1. CoO (P63mc), (10-10)-oriented surface, film thickness 14.9 Å: DFT (PBEsol) (remark: not the ground state; doubtful) mean distance to the closest neighbouring atom 1.860 angstrom, extent of the slab's atomic coordinates along the surface normal 13.51 angstrom, shortest nearest-neighbor distance 1.825 angstrom
2. HgCs2ClBr3 (Immm), (100)-oriented surface, film thickness 10.9 Å: HSE06 hybrid DFT mean distance to the closest neighbouring atom 2.962 angstrom, extent of the slab's atomic coordinates along the surface normal 8.690 angstrom, shortest nearest-neighbor distance 2.602 angstrom
3. Na2KP, (110) thin film, about 8 Å thick, orientation given in the ordered crystal's axes, with silver in place of the outermost sodium: DFT (PBEsol) mean distance to the closest neighbouring atom 2.934 angstrom, thickness d from the bottommost to the topmost atom 6.273 angstrom, separation between a replacement atom and the closest atom in the rest of the thin film 2.868 angstrom
4. Ru3V2Zr (P4/mmm), (110)-oriented surface, film thickness 6.3 Å: r2SCAN meta-GGA mean distance to the closest neighbouring atom 2.554 angstrom, extent of the slab's atomic coordinates along the surface normal 4.795 angstrom, shortest nearest-neighbor distance 2.479 angstrom
5. SrBaGe3 (Cmcm), (001)-oriented surface, film thickness 8.4 Å: r2SCAN meta-GGA mean distance to the closest neighbouring atom 2.860 angstrom, extent of the slab's atomic coordinates along the surface normal 6.839 angstrom, shortest nearest-neighbor distance 2.441 angstrom
6. InPd2Np2 (P4/mbm), (100)-oriented surface, film thickness 3.8 Å: DFT (PBEsol) (remark: not the ground state) mean distance to the closest neighbouring atom 2.749 angstrom, extent of the slab's atomic coordinates along the surface normal 2.275 angstrom, shortest nearest-neighbor distance 2.718 angstrom
7. TiZr3Te8 (R-3m), atomically thin sheet, 3-layer: r2SCAN+D3(BJ) mean distance to the closest neighbouring atom 2.843 angstrom, thickness d from the bottommost to the topmost atom 17.49 angstrom, average layer spacing d_avg 6.947 angstrom
8. Al3AsSb2 (P63mc), (10-10)-oriented surface, film thickness 11.0 Å: HSE06 hybrid DFT mean distance to the closest neighbouring atom 2.544 angstrom, extent of the slab's atomic coordinates along the surface normal 9.354 angstrom, shortest nearest-neighbor distance 2.352 angstrom